First-principles data

* Sr2N (strontium subnitride) (R-3m), uniaxially strained by +0.8% along [0001]: LDA (VWN) DOS within ~0.2 eV of E_F 0.320 states/eV per atom, mean Fermi speed 4.679 10⁵ m/s
* TaMoCN (P3m1), +2.4% shear strain between [0001] and [1-100]: DFT (PBE) DOS within ~0.2 eV of E_F 0.276 states/eV per atom, mean Fermi speed 3.492 10⁵ m/s, ΔE vs. the undeformed cell 4.781 meV/atom, shear component of the stress tensor 5.928 GPa
* Cu3Au-type Ir3Zr: optB88-vdW DOS within ~0.2 eV of E_F 0.711 states/eV per atom, mean Fermi speed 5.115 10⁵ m/s
* RuNbN2 (P4/mmm): revTPSS DOS within ~0.2 eV of E_F 0.462 states/eV per atom, mean Fermi speed 4.382 10⁵ m/s